Simulation summary

Ni9GaAl2 (space group P4/mmm) by DFT (PBE) -> magnetic moment per atom 0.18 μB/atom
YScIn2N4 (space group P-1) by DFT (PBE) -> total-energy difference E − E(ordered C2/m) 9.110 meV/atom